DFT results

| Crystal | Symmetry | Case | Theory | Remark | Result |
|---|---|---|---|---|---|
| La6PtAs2 | No. 189 | - | r2SCAN+rVV10 | - | arsenic electric field gradient (V_zz) 0.37 ×10²¹ V/m²; (V_xx − V_yy)/V_zz at the As site 0.08; magnitude of C_Q(As) 2.79 MHz; highest nuclear quadrupole resonance frequency of arsenic 1.40 MHz |
| Mg2NbN3 | No. 15 | S-for-N substitution, site 4e, (x, y, z) = (0, 0.1, 0.25), μ limit with the lowest defect E_form | r2SCAN with HSE06 band edges | further charges may be stable | formation energy at the VBM for charge state +1 0.58 eV |
| Li2Mn2Cl7 | No. 12 | - | r2SCAN+U+rVV10 shifted to the HSE06 gap | - | refractive index at 589 nm 1.09 |
| Y3Au2Ge4 | C2/m | 197Au Mössbauer spectrum | DFT (r2SCAN) | - | quadrupolar splitting for Au 2.21 mm/s; gold electric field gradient (V_zz) 20.8 ×10²¹ V/m²; (V_xx − V_yy)/V_zz at the Au site 0.11 |
| CaTi2O5 | Pbam | Ni on Ti's site, site 4h at 0.12 0.64 0.5 | r2SCAN with HSE06 band edges | further charges may be stable | transition level (4+/3+) above E_v 0.22 eV; transition level (4+/3+) below E_c 4.07 eV |
| scheelite LuNbO4 | I41/a | Mn on Nb's site, in the growth that favours it most | r2SCAN with HSE06 band edges | further charges may be stable | formation energy at the VBM for charge state +2 -0.65 eV; formation energy at the VBM for charge state +1 0.15 eV; formation energy at the VBM for charge state 0 1.46 eV; formation energy at the VBM for charge state -1 4.21 eV; formation energy at the VBM for charge state -2 7.36 eV; formation energy at the VBM for charge state -3 10.76 eV |
| V4Fe | C2/m | - | DFT (r2SCAN) | - | mean Fe spin moment together with the spin it induces in its surroundings 1.56 μ_B |
| wurtz-kesterite Li2ZnSnSe4 | - | - | DFT (r2SCAN) | - | hole polaron effective mass 1.2 m_e |
| AgBiSeS | No. 186 | - | r2SCAN+SOC | The undoped crystal's own electrons and holes change the coefficient by 10 μV/K or more up to 10¹⁹ per cm³ at 600 K and up to 10²⁰ at 900 K, and the second set's often at heavier doping and lower temperature too. Those values, of which some even have their sign reversed, hang on the gap, and on giving electrons and holes the same relaxation time. r2SCAN usually makes a gap too narrow. HSE06 gives these bands a gap of 0.85 eV | a-axis electrical conductivity per relaxation time σ/τ of the undoped material at 300 K 7.8e-05 ×10¹⁸ per Ω m s; c-axis electrical conductivity per relaxation time σ/τ of the undoped material at 300 K 1.1e-05 ×10¹⁸ per Ω m s |
| RuRh4Pt4 | No. 139 | - | DFT (r2SCAN) | - | (V_xx − V_yy)/V_zz at the Rh site 0.17 |
| β-La2WO6 | No. 19 | Co-for-W substitution, site at 0.05 0.73 0.82, multiplicity 4, Wyckoff letter a | r2SCAN with HSE06 band edges | further charges may be stable | free-to-bound emission linewidth at 300 K (electron capture in charge state -1) 0.57 eV |
| Ba(AsF6)F | No. 2 | Pm-for-Ba substitution, in the growth environment that most promotes this defect | r2SCAN with HSE06 band edges | - | formation energy for E_F in the middle of the band gap 0.99 eV |